First-principles data

Compound	Space group	Case	Theory	Calculated E_g [eV]	experiment
hexagonal MoVS4 (molybdenum vanadium sulfide)	#187	at a pressure of 1.5 GPa	rev-vdW-DF2	0.00	-
WTe2 (tungsten ditelluride)	-	free-standing 2D crystal, uniaxially strained by +1.5% along a shortest lattice vector	WC	1.14	-
tetragonal La4310	-	+1.5% axial strain in the [001] direction	revPBE	0.00	-
monoclinic ordered Mg0.5Zn0.5S5	#12	-	PBE+D3(BJ)	0.87	-
hexagonal gallium nitride	-	fixed AlN cell	r2SCAN meta-GGA	2.97	unstrained GaN (P63mc): band gap = 3.4 eV (bulk)
cubic Os3Si (osmium silicide)	#225	-	DFT (PBEsol)	0.00	-
orthorhombic GaB3N2As2	#25	at a pressure of 4 GPa	HSEsol	0.72	-
KBiTi2O6	Fm-3m	-	HSEsol	2.79	K0.5Bi0.5TiO3 (alloy, P4mm): optical gap = 3.01 eV (ceramic, direct-gap Tauc plot, UV-visible Tauc plot)